When a neutral cadmium monovacancy (site 3 of 4) in Mg2Cd4SeTe5 [Pmm2] (supercell of 24 atoms) is calculated with DFT-LDA (remark: doubtful: the moment doesn't fit the electron count, so bands are partly filled on this k-mesh), the net spin magnetisation per cell is 0.612 Bohr magnetons and the maximum spin magnetic moment on a single atom is 0.164 Bohr magnetons.
We ran GGA-PBEsol on an yttrium dopant on a strontium site in BaSrMnO4 [I4mm] (1 out of 4) (remark: doubtful: the moment doesn't fit the electron count, so bands are partly filled on this k-mesh) and found that its net spin magnetisation per cell is 0.778 Bohr magnetons and its maximum spin magnetic moment on a single atom is 2.690 Bohr magnetons.
We ran r2SCAN+rVV10 on an iodine dopant on a tellurium site in RbK2TeH [P4/mmm] (1 out of 8) (remark: doubtful) and found that its net spin magnetisation per cell is 0.250 Bohr magnetons and its maximum spin magnetic moment on a single atom is 0.013 Bohr magnetons.
When a manganese dopant on an indium site in In2Si2O7 (indium disilicate) [C2/m] (1 out of 6) is calculated with LDA+U, the net spin magnetisation per cell is 4 Bohr magnetons and the maximum spin magnetic moment on a single atom is 3.845 Bohr magnetons.
When a silver dopant on a magnesium site in MgHgSi2P4 [I-4] (1 out of 8) is calculated with vdW-DF2, the net spin magnetisation per cell is 0.924 Bohr magnetons and the maximum spin magnetic moment on a single atom is 0.107 Bohr magnetons.
When a neutral bromine antisite on the calcium site in KCaBr3 (potassium calcium bromide) [R-3] (supercell of 30 atoms) is calculated with r²SCAN, the net spin magnetisation per cell is 3 Bohr magnetons and the maximum spin magnetic moment on a single atom is 1.036 Bohr magnetons.
We ran r2SCAN+D3(BJ) on V substituting for Si in orthorhombic SiSe2 [Ibam] (1 in 12) and found that its net spin magnetisation per cell is 1 Bohr magnetons and its maximum spin magnetic moment on a single atom is 1.109 Bohr magnetons.
When a gallium dopant on a tin site in CaSnO3 (calcium stannate) [R-3] (1 out of 8) is calculated with GGA-PBEsol, the net spin magnetisation per cell is 1 Bohr magnetons and the maximum spin magnetic moment on a single atom is 0.110 Bohr magnetons.
We ran HSE on a neutral titanium monovacancy in TiRu2IrCo4 [C2/m] (supercell of 32 atoms) (remark: doubtful: the cells may be in different spin or electronic states, so their differences needn't come from the stated change) and found that its net spin magnetisation per cell is 34.86 Bohr magnetons.
We ran r2SCAN+rVV10 on a sodium dopant on a magnesium site in MgPdF6 [R-3] (1 out of 4) and found that its net spin magnetisation per cell is 1 Bohr magnetons and its maximum spin magnetic moment on a single atom is 0.124 Bohr magnetons.
When a gold dopant on a palladium site in Cs2PdH2 [Pnnm] (1 out of 6) is calculated with GGA-PBEsol (remark: doubtful: the moment doesn't fit the electron count, so bands are partly filled on this k-mesh), the net spin magnetisation per cell is 0.889 Bohr magnetons and the maximum spin magnetic moment on a single atom is 0.014 Bohr magnetons.
When a lead dopant on a calcium site in SrCaAuN [P21/m] (1 out of 8) is calculated with DFT-LDA (remark: doubtful: the moment doesn't fit the electron count, so bands are partly filled on this k-mesh), the net spin magnetisation per cell is 0.827 Bohr magnetons and the maximum spin magnetic moment on a single atom is 0.164 Bohr magnetons.
When a copper dopant on a cobalt site in Mn2CoAl [F-43m] (dopant: Cu, 25%) is calculated with BLYP+SOC (remark: doubtful: the moment doesn't fit the electron count, so bands are partly filled on this k-mesh), the net spin magnetisation per cell is 20.38 Bohr magnetons, the maximum spin magnetic moment on a single atom is 2.767 Bohr magnetons and the magnitude of the largest atomic orbital magnetic moment is 0.072 Bohr magnetons.
We ran optPBE-vdW on Bi substituting for Pb (site 2 of 2) in Pb3SnSe4 [Cmmm] (16.7% Bi) (remark: doubtful) and found that its net spin magnetisation per cell is 0.113 Bohr magnetons and its maximum spin magnetic moment on a single atom is 0.029 Bohr magnetons.
We ran r²SCAN on a zinc dopant on a gallium site in Ba2InGaO5 [Ima2] (1 out of 4) (remark: doubtful: the moment doesn't fit the electron count, so bands are partly filled on this k-mesh) and found that its net spin magnetisation per cell is 0.778 Bohr magnetons and its maximum spin magnetic moment on a single atom is 0.142 Bohr magnetons.
When Ni substituting for Al in β-Al2TiO5 [Cmcm] (12.5% Ni) is calculated with r²SCAN (remark: doubtful: the run may have ended in a false, metastable or unconverged electronic or spin state), the net spin magnetisation per cell is 3 Bohr magnetons and the maximum spin magnetic moment on a single atom is 2.006 Bohr magnetons.
When a gallium dopant on a silicon site in MgSnSi2O7 [C2] (1 out of 6) is calculated with TASK, the net spin magnetisation per cell is 1 Bohr magnetons and the maximum spin magnetic moment on a single atom is 0.181 Bohr magnetons.
We ran rMS-RPBEl on a barium dopant on a niobium site in wolframite-type scandium niobate (1 out of 4) and found that its net spin magnetisation per cell is 3 Bohr magnetons and its maximum spin magnetic moment on a single atom is 0.511 Bohr magnetons.
We ran HSE12s on a neutral manganese antisite on the iridium site in MnIrPt2 [P4/mmm] (supercell of 32 atoms) (remark: doubtful: the run may have ended in a false, metastable or unconverged electronic or spin state) and found that its net spin magnetisation per cell is 5.035 Bohr magnetons.
We ran PBEsol+SOC on Co substituting for Cr in MgCr2Te4 [I41/amd] (1 in 8) (remark: doubtful: the moment doesn't fit the electron count, so bands are partly filled on this k-mesh) and found that its net spin magnetisation per cell is 21.22 Bohr magnetons, its maximum spin magnetic moment on a single atom is 3.078 Bohr magnetons and its magnitude of the largest atomic orbital magnetic moment is 0.026 Bohr magnetons.
When neutral interstitial oxygen in FeBiO4 [Cmmm] (supercell of 24 atoms) is calculated with HSE12 (remark: doubtful: the cells may be in different spin or electronic states, so their differences needn't come from the stated change), the net spin magnetisation per cell is 16 Bohr magnetons.
When a neutral Ti vacancy (next to 4 Cu and 4 Ru) in Ti3RuCu2 [P4/mmm] (24-atom cell) is calculated with N12 (remark: doubtful), the net spin magnetisation per cell is 3.093 Bohr magnetons.
We ran GGA-PBEsol on a neutral Te-on-I antisite in Cs4TeHI [I4mm] (35-atom cell) (remark: doubtful) and found that its net spin magnetisation per cell is 0.436 Bohr magnetons and its maximum spin magnetic moment on a single atom is 0.068 Bohr magnetons.
We ran GGA-PBEsol on In substituting for Zn (site 3 of 3) in MgCd4Zn3S8 [P3m1] (16.7% In) (remark: doubtful) and found that its net spin magnetisation per cell is 0.067 Bohr magnetons and its maximum spin magnetic moment on a single atom is 0.015 Bohr magnetons.